DFT results

| Crystal | Case | Method | Remark | Result |
|---|---|---|---|---|
| unsupported (011) nanosheet comprising 8 cationic layers of orthorhombic Pca21-HfO<sub>2</sub> | polar axis ∥ c, double-sided NH<sub>3</sub> adsorption at 3 per 37 Å² per face | r2SCAN+rVV10 | not checked against measurements | ⟨q<sub>Bader</sub>⟩ of O_3c at the positive polar surface -1.31 e; average cation–OH bond length for 1-fold coordinated OH on the positive polar surface 2.04 Å; average Bader charge of OH coordinated to 1 cation on the positively polarized surface -0.71 e |
| isolated TiO<sub>2</sub>(101) slab of 4 cation layers cleaved from bulk anatase (I41/amd) | 2×1 supercell, 4 HF adsorbed on each surface per 39 Å² cell | r2SCAN+rVV10 | not checked against measurements; some molecules are loosely bound and turn easily; sensitive to the arrangement of H | average partial charge (Bader) of O with cation coordination number 3 at the higher-vacuum-level termination -1.18 e; average bond length d of OH with 2 cation neighbors on the higher-vacuum-level side 1.95 Å; mean Bader charge on OH coordinated to 2 cations on the higher-vacuum-level side -0.54 e; mean Bader charge of H2O bound to no cations (at the face with the higher vacuum level) 0.09 e |
| unsupported (110) nanosheet comprising 8 cationic layers of orthorhombic Pca21-Hf<sub>0.5</sub>Zr<sub>0.5</sub>O<sub>2</sub> | [001] polar axis, Hf and Zr on alternating atomic planes, NH<sub>3</sub> adsorbed on both surfaces at 3 per 37 Å² each | r2SCAN+rVV10 | not checked against measurements | mean Bader charge q<sub>B</sub> of μ_3-O at the surface -1.32 e; average bond length d<sub>avg</sub> between surface OH and its 1 coordinating cation 2.07 Å; average q<sub>Bader</sub> of surface OH bound to 1 cation -0.72 e |